{"formula": "Fe(OH)3", "sg": "Cc", "xc": "r2SCAN+rVV10", "formation energy [eV per atom]": -1.3, "observed": "Fe(OH)3 (phase not stated): formation enthalpy -1.219 eV/atom (298 K, precipitate)"}